First-principles data

Task: estimate the DFT-HSE06 result for a (111) surface slab of Cu2P (thickness ≈ 12 Å, Pd substituted for the outermost Cu).
Answer: E_vac − EF 4.55 eV

Q: What does HISS give for the (010) surface of LaYIrGa (Amm2) (10.4 Å film)?
A: The computed band gap is 0.00 eV.

Q: What does rSCAN give for a SrH4N2(110) slab (I4_1/amd, no. 141) (slab thickness = 9.6 Å)?
A: The ionization potential is 4.47 eV.

Q: What does SCAN+rVV10 give for Sb substituting for Te (site 2 of 4) in Hg8SeTe7 (P-42m) (1 in 14)?
A: The substitutional energy is 0.53 eV.

Task: estimate the DFT-HSE06 result for a neutral O vacancy in NiCo2O4 (I41/amd) (28-atom cell).
Answer: cell spin magnetic moment 8 μB and highest spin moment of any atom 1.716 μB

Task: estimate the DFT-r2SCAN result for SrMg5TeSe5 (P1, no. 1).
Answer: mean atomic volume 23.2 Å³/atom

Task: estimate the DFT-PBEsol result for the neutral Ta_Si defect (site 7 of 7) in TaSi7C8 (Cm, no. 8) (32-site supercell, all Δμ = 0 relative to the elemental phases).
Answer: ΔEf 2.81 eV

Task: estimate the r2SCAN+rVV10 result for the Si_As defect in Ga4N3As (Pm, no. 6) (sublattice concentration 1/4).
Answer: computed largest energy gap near the Fermi level 0.440 eV and computed ε(lowest unoccupied) − ε(highest occupied) 0.000 eV

Q: What does vdW-DF2 give for a CaMgIn(10-10) slab (P-62m, no. 189) (slab thickness = 13.8 Å) (remark: doubtful: it includes the strain energy of another functional's geometry)?
A: The γ_surf is 0.80 J m⁻².

Task: estimate the vdW-DF-C09 result for the (110) surface of BaScAgS2Se (Cmcm) (11.5 Å film).
Answer: computed minimum direct band gap 1.650 eV

Q: What does DFT-HSE06 give for a RhPt3(11-20) slab (R-3m, no. 166) (slab thickness = 4.1 Å)?
A: The density of states within about 0.2 eV of the Fermi energy is 1.168 states/eV per atom.

Q: What does DFT-HSE06 give for a FeCo3Pd2(11-20) slab (P3m1, no. 156) (slab thickness = 6.5 Å)?
A: The magnetic moment per atom is 1.66 μ_B/atom.